Calculations on arsenic incorporated on the sulfur sublattice in orthorhombic GaSF (Pnnm) (1 in 8) with TASK yield a net μ_spin per cell of 1 Bohr magnetons and a highest spin moment of any atom of 0.454 Bohr magnetons.